Computed values

formula, space group, functional, result
Ta2NbTe4Se2, P3m1, r2SCAN+rVV10, mean Bader basin volume V_Bader of Ta 15.8 Å^3; mean Bader basin volume V_Bader of Nb 14.6 Å^3; mean Bader basin volume V_Bader of Te 33.1 Å^3; mean Bader basin volume V_Bader of Se 30.3 Å^3
AlTaMg2B8, "P6/mmm, No. 191", r2SCAN meta-GGA, mean Bader basin volume V_Bader of Mg 5.0 Å^3; mean Bader basin volume V_Bader of Ta 11.4 Å^3; mean Bader basin volume V_Bader of Al 4.0 Å^3; mean Bader basin volume V_Bader of B 10.5 Å^3
NpI3, "Cmcm, No. 63", r2SCAN+rVV10, mean Bader basin volume V_Bader of Np 22.8 Å^3; mean Bader basin volume V_Bader of I 42.8 Å^3
Rh6BaGe4, "P-6m2, No. 187", r2SCAN meta-GGA, mean Bader basin volume V_Bader of Ba 21.5 Å^3; mean Bader basin volume V_Bader of Rh 16.8 Å^3; mean Bader basin volume V_Bader of Ge 13.7 Å^3
MoScEu2O6, "P2_1/c, No. 14", r2SCAN+U, mean Bader basin volume V_Bader of Eu 16.0 Å^3; mean Bader basin volume V_Bader of Sc 8.1 Å^3; mean Bader basin volume V_Bader of Mo 10.3 Å^3; mean Bader basin volume V_Bader of O 12.9 Å^3
Ag3SeS, "P-1, No. 2", r2SCAN meta-GGA, mean Bader basin volume V_Bader of Ag 21.0 Å^3; mean Bader basin volume V_Bader of Se 24.0 Å^3; mean Bader basin volume V_Bader of S 21.6 Å^3
CaCuF4, I4/mcm, r2SCAN meta-GGA, mean Bader basin volume V_Bader of Ca 11.2 Å^3; mean Bader basin volume V_Bader of Cu 10.1 Å^3; mean Bader basin volume V_Bader of F 13.3 Å^3
Nb2TiGe, "Cmcm, No. 63", r2SCAN meta-GGA, mean Bader basin volume V_Bader of Ti 11.8 Å^3; mean Bader basin volume V_Bader of Nb 17.1 Å^3; mean Bader basin volume V_Bader of Ge 23.1 Å^3
AlPd5Te, "P4/mmm, No. 123", r2SCAN meta-GGA, mean Bader basin volume V_Bader of Pd 17.6 Å^3; mean Bader basin volume V_Bader of Al 7.3 Å^3; mean Bader basin volume V_Bader of Te 21.6 Å^3
MnAc2SbS6, "P2_1/c, No. 14", r2SCAN meta-GGA, mean Bader basin volume V_Bader of Mn 10.9 Å^3; mean Bader basin volume V_Bader of Ac 24.2 Å^3; mean Bader basin volume V_Bader of Sb 17.6 Å^3; mean Bader basin volume V_Bader of S 27.3 Å^3
AcY2Na3S6, "C2/m, No. 12", r2SCAN meta-GGA, mean Bader basin volume V_Bader of Na 9.7 Å^3; mean Bader basin volume V_Bader of Y 14.6 Å^3; mean Bader basin volume V_Bader of Ac 24.1 Å^3; mean Bader basin volume V_Bader of S 34.9 Å^3
Ir2Rh5Co2, "C2/m, No. 12", r2SCAN meta-GGA, mean Bader basin volume V_Bader of Co 9.9 Å^3; mean Bader basin volume V_Bader of Rh 13.8 Å^3; mean Bader basin volume V_Bader of Ir 15.6 Å^3
PtCrTi2, "P4/mmm, No. 123", r2SCAN meta-GGA, mean Bader basin volume V_Bader of Ti 10.2 Å^3; mean Bader basin volume V_Bader of Cr 16.2 Å^3; mean Bader basin volume V_Bader of Pt 22.3 Å^3
Cu3Au-type Pd3Mn, -, r2SCAN meta-GGA, mean Bader basin volume V_Bader of Mn 10.8 Å^3; mean Bader basin volume V_Bader of Pd 16.2 Å^3
SrNi2Zn, R-3m, r2SCAN meta-GGA, mean Bader basin volume V_Bader of Sr 21.0 Å^3; mean Bader basin volume V_Bader of Ni 18.7 Å^3; mean Bader basin volume V_Bader of Zn 18.6 Å^3
β-V3S, -, r2SCAN meta-GGA, mean Bader basin volume V_Bader of V 11.3 Å^3; mean Bader basin volume V_Bader of S 16.0 Å^3
Ir2TiSn, I4/mmm, r2SCAN meta-GGA, mean Bader basin volume V_Bader of Ir 19.5 Å^3; mean Bader basin volume V_Bader of Ti 9.2 Å^3; mean Bader basin volume V_Bader of Sn 14.7 Å^3
UFeAs, C2/m, r2SCAN meta-GGA, mean Bader basin volume V_Bader of U 20.6 Å^3; mean Bader basin volume V_Bader of Fe 13.2 Å^3; mean Bader basin volume V_Bader of As 21.3 Å^3
Ga2AgPtSr, "P4/nmm, No. 129", r2SCAN meta-GGA, mean Bader basin volume V_Bader of Sr 18.6 Å^3; mean Bader basin volume V_Bader of Pt 27.8 Å^3; mean Bader basin volume V_Bader of Ag 23.1 Å^3; mean Bader basin volume V_Bader of Ga 17.2 Å^3
CuLi3I4, "I-42m, No. 121", r2SCAN+rVV10, mean Bader basin volume V_Bader of Li 4.1 Å^3; mean Bader basin volume V_Bader of Cu 17.1 Å^3; mean Bader basin volume V_Bader of I 53.6 Å^3
Nb3Fe4B7, Cmcm, r2SCAN meta-GGA, mean Bader basin volume V_Bader of Nb 11.6 Å^3; mean Bader basin volume V_Bader of Fe 9.9 Å^3; mean Bader basin volume V_Bader of B 8.2 Å^3
Al3Mo, "C2/m, No. 12", r2SCAN meta-GGA, mean Bader basin volume V_Bader of Mo 27.1 Å^3; mean Bader basin volume V_Bader of Al 10.9 Å^3
ScCoAg2F7, "Imma, No. 74", r2SCAN+U, mean Bader basin volume V_Bader of Ag 20.0 Å^3; mean Bader basin volume V_Bader of Co 9.0 Å^3; mean Bader basin volume V_Bader of Sc 8.1 Å^3; mean Bader basin volume V_Bader of F 13.8 Å^3
Sc4Pd2CuAl, R-3m, r2SCAN meta-GGA, mean Bader basin volume V_Bader of Sc 11.5 Å^3; mean Bader basin volume V_Bader of Pd 27.2 Å^3; mean Bader basin volume V_Bader of Cu 22.3 Å^3; mean Bader basin volume V_Bader of Al 22.2 Å^3